Formula & Symmetry & Case & Functional & Remark & Result \\
\hline
Zn₂AgBa & R3̄m & neutral zinc antisite on the silver site (Zn_Ag), 32-atom simulation cell & DFT (PBEsol) & - & D(E) averaged from about 0.4 eV below to about 0.4 eV above EF 0.654 states/eV per atom \\
Mn₄VTi₃ & P4/mmm & neutral manganese antisite on the vanadium site (Mn_V), 32-atom simulation cell & hybrid DFT (HSE06) & doubtful: the average over energy may be far from the value at the Fermi level itself, and can even change the other way & D(E) averaged from about 0.4 eV below to about 0.4 eV above EF 0.709 states/eV per atom \\
BiTeS2O & P4/nmm & neutral Te-on-Bi antisite, 40-atom cell & DFT-LDA & - & D(E) averaged from about 0.4 eV below to about 0.4 eV above EF 0.189 states/eV per atom \\
Au3SnBi2 & Fmmm & - & HISS & - & D(E) averaged from about 0.4 eV below to about 0.4 eV above EF 0.347 states/eV per atom \\
Sc₈Ge₃BiTe₄ & R3̄m & neutral missing scandium atom (V_Sc) (next to 1 Bi, 2 Ge and 3 Te), 32-atom simulation cell & DFT-LDA & - & D(E) averaged from about 0.4 eV below to about 0.4 eV above EF 0.328 states/eV per atom \\
Ru₂ScBa₃O₉ & P3̄m1 & neutral native barium interstitial (Baᵢ), 30-atom simulation cell & DFT (r2SCAN) & - & D(E) averaged from about 0.4 eV below to about 0.4 eV above EF 0.270 states/eV per atom; cell spin magnetic moment 0.000 μ_B; maximum spin magnetic moment on a single atom 1.392 μ_B \\
Mo₆SrS₈ & R3̄ & bromine dopant on a sulfur site (Br_S) (3-fold site), 1 out of 16 & DFT (PBEsol) & - & D(E) averaged from about 0.4 eV below to about 0.4 eV above EF 0.497 states/eV per atom \\
Ru₂Ti₅C₃ & R3̄m & neutral boron at an interstitial site (Bᵢ), 40-atom simulation cell & DFT (PBEsol) & - & D(E) averaged from about 0.4 eV below to about 0.4 eV above EF 0.525 states/eV per atom \\
ScTeS & Cmcm & - & hybrid DFT (HSE06) & - & D(E) averaged from about 0.4 eV below to about 0.4 eV above EF 0.196 states/eV per atom \\
AgSr₂ & C2/m & - & hybrid DFT (HSE06) & - & D(E) averaged from about 0.4 eV below to about 0.4 eV above EF 0.676 states/eV per atom \\
Al₄Ga₃Ba & P4/mmm & calcium dopant on a barium site (Ca_Ba), 1 out of 4 & r2SCAN+SOC & - & D(E) averaged from about 0.4 eV below to about 0.4 eV above EF 0.239 states/eV per atom \\
IrZrBa & P4/nmm & - & DFT (r2SCAN) & - & D(E) averaged from about 0.4 eV below to about 0.4 eV above EF 0.901 states/eV per atom \\
Cr₂Zr₃N₅ & C2/m & - & DFT-LDA & - & D(E) averaged from about 0.4 eV below to about 0.4 eV above EF 0.394 states/eV per atom; spin polarisation in the vicinity of the Fermi level 3.54 %; maximum spin magnetic moment on a single atom 2.540 μ_B \\
D022 Pt₃V & - & lithium dopant on a platinum site (Li_Pt) (site 2 of 2), 1 out of 24 & r2SCAN+D3(BJ) & - & D(E) averaged from about 0.4 eV below to about 0.4 eV above EF 0.804 states/eV per atom; spin polarisation in the vicinity of the Fermi level 38.15 %; cell spin magnetic moment 8.276 μ_B; maximum spin magnetic moment on a single atom 1.416 μ_B \\
CdSb2 & P-3m1 & - & MN12-SX & - & D(E) averaged from about 0.4 eV below to about 0.4 eV above EF 0.382 states/eV per atom \\
Al₃Mo₄ & I4/mmm & - & hybrid DFT (HSE06) & - & D(E) averaged from about 0.4 eV below to about 0.4 eV above EF 0.371 states/eV per atom \\
Zr5Rh2Pt & Fmmm & neutral Rh vacancy, 32-atom cell & r2SCAN+SOC & - & D(E) averaged from about 0.4 eV below to about 0.4 eV above EF 1.007 states/eV per atom \\
AgGa2Al5 & C2/m & - & hybrid DFT (HSE06) & - & D(E) averaged from about 0.4 eV below to about 0.4 eV above EF 0.302 states/eV per atom \\
Sr3CuSn3 & P-1 & Ba substituting for Sr (14-fold site), 1 in 12 & HISS & - & D(E) averaged from about 0.4 eV below to about 0.4 eV above EF 0.244 states/eV per atom \\
Zr₅Ge₃ & P6₃/mcm & hafnium dopant on a zirconium site (Hf_Zr) (15-fold site), 1 out of 20 & hybrid DFT (HSE06) & - & D(E) averaged from about 0.4 eV below to about 0.4 eV above EF 0.384 states/eV per atom \\
In5GaP2Sb4 & P1 & Cd substituting for In (site 3 of 5), 1 in 10 & DFT-LDA & - & D(E) averaged from about 0.4 eV below to about 0.4 eV above EF 0.187 states/eV per atom \\
Ni2Sn & P63/mmc & - & DFT-LDA & - & D(E) averaged from about 0.4 eV below to about 0.4 eV above EF 0.596 states/eV per atom \\
PtNi₃La₂Si₂Ge₂ & I2₁2₁2₁ & - & DFT (r2SCAN) & - & D(E) averaged from about 0.4 eV below to about 0.4 eV above EF 0.556 states/eV per atom; formation energy referenced to the P4̄m2 phases of La₂Ni₃PtGe₄ and La₂Ni₃PtSi₄ 2.974 meV atom⁻¹ \\
Sr3Rh2Cu & R-3c & neutral Sr vacancy, 24-atom cell & vdW-DF-cx & - & D(E) averaged from about 0.4 eV below to about 0.4 eV above EF 0.617 states/eV per atom \\